Simulation summary

Within r2SCAN, SmAu₂Zn₉ (space group I4₁/amd) is found to have a formation energy of -0.3 eV/atom.

Within r2SCAN, HfTi₂ (space group P6/mmm) is found to have a formation energy of 0.0 eV/atom.

Mg₅AgGa₂ (space group Pbam) was studied in r2SCAN, where its formation energy equals -0.1 eV/atom.

Ta₂Ni₃S₈ (space group Pbam) was studied in r2SCAN, where its formation energy equals -0.9 eV/atom.